BeSiS3 [P-42m]
functional: r²SCAN
mass density: 2.33 g/cm³
decomposition energy (negative if stable): 36 meV per atom
cohesive energy of the solid: 4.38 eV/atom

Y2ZrO5 [Cmcm]
functional: r²SCAN
mass density: 4.63 g/cm³
decomposition energy (negative if stable): 49 meV per atom
cohesive energy of the solid: 7.30 eV/atom